Simulation summary

compound  symmetry  system  method  remark  energy of substitution [eV]
LiCa₃SbO₆  R3̄c  substitutional zinc impurity at the calcium site (ZnCa), 1 out of 12  DFT-PBEsol  -  4.2
Sn4Ge9Si3  P1  In substituting for Ge (site 7 of 9), 1 in 18  DFT-r2SCAN  doubtful  0.5
FeNiAs  P6̄2m  substitutional copper impurity at the nickel site (CuNi), 1 out of 9  DFT-HSE06  not the ground state; doubtful: it includes the strain energy of another functional's geometry  1.2
Al₂NP  P3m1  substitutional oxygen impurity at the phosphorus site (OP) (site 2 of 2), 1 out of 8  DFT-HSE06  doubtful: it includes the strain energy of another functional's geometry  -3.4
MgIrCoAl  F4̄3m  substitutional rhodium impurity at the cobalt site (RhCo), 1 out of 8  r2SCAN+rVV10  -  -1.5
Ca₂SnSe₄  Pbam  substitutional bromine impurity at the selenium site (BrSe) (next to 4 Ca and 1 Sn), 1 out of 16  DFT (LDA)  doubtful: it includes the strain energy of another functional's geometry  -1.1
L12 TiAl₃  Pm3̄m  substitutional iridium impurity at the aluminum site (IrAl), 1 out of 24  DFT-HSE06  -  -2.7
BaAl  R3̄m  substitutional silicon impurity at the aluminum site (SiAl), 1 out of 14  DFT-r2SCAN  -  -0.5